Computed values

Calculations on EuMg2NbN4 (Fmm2, orthorhombic) with r²SCAN yield a maximum atomic magnetic moment μ_max of 6.14 μ_B, a saturation magnetic polarisation Js of 0.65 T and a magnetic energy difference ΔE = E_other − EFM (lowest-energy other order) of 6 meV per magnetic atom.
With r²SCAN+U, we obtain for LaMnO3 (Imma, orthorhombic) a maximum atomic magnetic moment μ_max of 3.50 μ_B, a saturation magnetic polarisation Js of 0.77 T, an absolute spin polarisation at the Fermi level of 100 % and a magnetic energy difference ΔE = E_other − EFM (lowest-energy other order) of 133 meV per magnetic atom. In the lab, LaMnO3 (orthorhombic, Pnma) shows an ordered moment of 3.87 μB (for Mn).
Calculations on full-Heusler Co2MnGa with PBE yield a maximum atomic magnetic moment μ_max of 2.66 μ_B, a saturation magnetic polarisation Js of 1.03 T, an absolute spin polarisation at the Fermi level of 70 % and a magnetic energy difference ΔE = E_other − EFM (lowest-energy other order) of 77 meV per magnetic atom. In experiments on it, the ordered moment is 3 μB (L21, for Mn) and the saturation moment per atom is 1 μB (cubic Heusler).
Calculations on pseudobrookite CoTi2O5 with r²SCAN+U yield a maximum atomic magnetic moment μ_max of 2.54 μ_B, a saturation magnetic polarisation Js of 0.00 T and a magnetic energy difference ΔE = E_other − EFM (lowest-energy other order) of -12 meV per magnetic atom.
With r²SCAN+rVV10, we obtain for RhRuBr6 (P-31m, trigonal) a maximum atomic magnetic moment μ_max of 0.74 μ_B, a saturation magnetic polarisation Js of 0.00 T and a magnetic energy difference ΔE = E_other − EFM (lowest-energy other order) of -10.2 meV per magnetic atom.
With r²SCAN, we obtain for Gd6Tl2BN (Fm-3m, cubic) a maximum atomic magnetic moment μ_max of 7.02 μ_B, a saturation magnetic polarisation Js of 0.00 T, an absolute spin polarisation at the Fermi level of 0.0 % and a magnetic energy difference ΔE = E_other − EFM (lowest-energy other order) of -33 meV per magnetic atom.
With r²SCAN+U, we obtain for ZnMnF5 (C2/c, monoclinic) a maximum atomic magnetic moment μ_max of 3.28 μ_B, a saturation magnetic polarisation Js of 0.00 T and a magnetic energy difference ΔE = E_other − EFM (lowest-energy other order) of -13 meV per magnetic atom.
With r²SCAN, we obtain for U2Si (C2/m, monoclinic) a maximum atomic magnetic moment μ_max of 0.77 μ_B, a saturation magnetic polarisation Js of 0.00 T, an absolute spin polarisation at the Fermi level of 0.0 % and a magnetic energy difference ΔE = E_other − EFM (lowest-energy other order) of -13 meV per magnetic atom.
Calculations on Li4NpO5 (I4/m, tetragonal) with r²SCAN yield a maximum atomic magnetic moment μ_max of 0.97 μ_B, a saturation magnetic polarisation Js of 0.00 T and a magnetic energy difference ΔE = E_other − EFM (lowest-energy other order) of -4 meV per magnetic atom.
With r²SCAN, we obtain for Ti4TaMn2Si (I4/mcm, tetragonal) a maximum atomic magnetic moment μ_max of 3.03 μ_B, a saturation magnetic polarisation Js of 0.19 T, an absolute spin polarisation at the Fermi level of 15 % and a magnetic energy difference ΔE = E_other − EFM (lowest-energy other order) of 17 meV per magnetic atom.
With r²SCAN+U, we obtain for AgCrO4 (C2/c) a maximum atomic magnetic moment μ_max of 0.27 μ_B, a saturation magnetic polarisation Js of 0.00 T and a magnetic energy difference ΔE = E_other − EFM (lowest-energy other order) of -17 meV per magnetic atom.
Calculations on VP2O7 (I212121, orthorhombic) with r²SCAN+U yield a maximum atomic magnetic moment μ_max of 0.72 μ_B, a saturation magnetic polarisation Js of 0.00 T and a magnetic energy difference ΔE = E_other − EFM (lowest-energy other order) of -1 meV per magnetic atom.
With r²SCAN+U, we obtain for Rb2KFeF5 (Ima2, orthorhombic) a maximum atomic magnetic moment μ_max of 3.46 μ_B, a saturation magnetic polarisation Js of 0.00 T and a magnetic energy difference ΔE = E_other − EFM (lowest-energy other order) of -27 meV per magnetic atom.
Calculations on MoF3 (Im-3) with r²SCAN yield a maximum atomic magnetic moment μ_max of 1.19 μ_B, a saturation magnetic polarisation Js of 0.00 T and a magnetic energy difference ΔE = E_other − EFM (lowest-energy other order) of -168 meV per magnetic atom. Experimentally, MoF3 (rhombohedral VF3 type, R-3c) has an ordered moment of 3 μB (for Mo, approximate, neutron diffraction).
Calculations on TlCrSe2 (R-3m, rhombohedral) with r²SCAN yield a maximum atomic magnetic moment μ_max of 3.01 μ_B, a saturation magnetic polarisation Js of 0.37 T, an absolute spin polarisation at the Fermi level of 77 % and a magnetic energy difference ΔE = E_other − EFM (lowest-energy other order) of 4 meV per magnetic atom.
Calculations on Co3Si4O12 (C2/m, monoclinic) with r²SCAN yield a maximum atomic magnetic moment μ_max of 2.53 μ_B, a saturation magnetic polarisation Js of 0.00 T and a magnetic energy difference ΔE = E_other − EFM (lowest-energy other order) of -3 meV per magnetic atom.